First-principles data

At the vdW-DF-C09 level, Y3Ir7B2 (C2/m) shows a density of states within about 0.4 eV of the Fermi level of 0.742 states/eV per atom. According to DFT-PBEsol, neutral Ge_Ga (4-fold site) in Sr2Zn4Ga3Ge (C222) (periodic cell with 30 atoms) has a density of states within about 0.4 eV of the Fermi level of 0.338 states/eV per atom. At the DFT-PBEsol level, Ca2Y2Au3 (R-3m) shows a density of states within about 0.4 eV of the Fermi level of 0.718 states/eV per atom. According to optB88-vdW, ordered SrRhGe0.5Si0.5 (P4mm) has a density of states within about 0.4 eV of the Fermi level of 0.521 states/eV per atom. At the N12 level, Mo_W in WMnFe4 (F-43m) (1/4 substitution) shows a density of states within about 0.4 eV of the Fermi level of 1.288 states/eV per atom, a spin polarisation near the Fermi level of -12.53 %, a net spin moment of the cell of 33.17 μB and a largest spin moment on one atom of 2.842 μB. According to DFT-HSE06, Ca6AgGa5 (Cmmm) has a density of states within about 0.4 eV of the Fermi level of 0.407 states/eV per atom. According to TM, L12 TiPt3 (Pm-3m) (remark: doubtful: the average over energy may be far from the value at the Fermi level itself, and can even change the other way) has a density of states within about 0.4 eV of the Fermi level of 0.704 states/eV per atom. According to DFT-PBEsol, Sc substituting for Ca in SrCaGaSi (Amm2) (1 in 7) (remark: doubtful: it relaxed to a cell whose proportions differ from the given one's by over 8%) has a density of states within about 0.4 eV of the Fermi level of 0.448 states/eV per atom.